DFT results

We ran dielectric-dependent PBE0 on the a-Zn₀.₉Hf₀.₁O₁.₁/4H-SiC heterojunction (remark: a learned potential made the glass) and found that its theoretical insulator gap is 3.379 eV.
We ran dielectric-dependent PBE0 on the a-Si₀.₇Sr₀.₃O₁.₂₄N₀.₃₁/GaN heterojunction (remark: a learned potential made the glass) and found that its theoretical insulator gap is 6.529 eV.
When the a-In₀.₆Nb₀.₄O₁.₉/4H-SiC heterojunction is calculated with dielectric-dependent PBE0 (remark: a learned potential made the glass), the theoretical insulator gap is 4.328 eV.
We ran dielectric-dependent PBE0 on the a-Si₃N₄/Si heterojunction (remark: a learned potential made the glass; this method failed its lab check) and found that its theoretical insulator gap is 4.655 eV.
When amorphous CaTiO3 on GaN is calculated with dielectric-dependent PBE0 (remark: a learned potential made the glass), the theoretical insulator gap is 5.733 eV.
When the a-Sc₀.₈Ta₀.₂O₁.₇/InAs heterojunction is calculated with dielectric-dependent PBE0 (remark: a learned potential made the glass; this method failed its lab check), the theoretical insulator gap is 5.807 eV.
We ran dielectric-dependent PBE0 on the a-Hf₀.₈Y₀.₂O₁.₃₈N₀.₃₅/GaN heterojunction (remark: a learned potential made the glass) and found that its theoretical insulator gap is 4.763 eV.
When the a-Ge₀.₈Si₀.₂O₂/Si heterojunction is calculated with dielectric-dependent PBE0 (remark: a learned potential made the glass; this method failed its lab check), the theoretical insulator gap is 7.137 eV.
When amorphous In0.8Ti0.2O1.6 on GaN is calculated with dielectric-dependent PBE0 (remark: a learned potential made the glass), the theoretical insulator gap is 3.169 eV.
We ran dielectric-dependent PBE0 on the a-Ti₀.₆Si₀.₄O₂/4H-SiC heterojunction (remark: a learned potential made the glass) and found that its theoretical insulator gap is 6.119 eV.
When the a-Zn₀.₇Zr₀.₃O₁.₃/Si heterojunction is calculated with dielectric-dependent PBE0 (remark: a learned potential made the glass; this method failed its lab check), the theoretical insulator gap is 4.201 eV.
We ran dielectric-dependent PBE0 on the a-Al₂O₃/4H-SiC heterojunction (remark: a learned potential made the glass) and found that its theoretical insulator gap is 7.250 eV.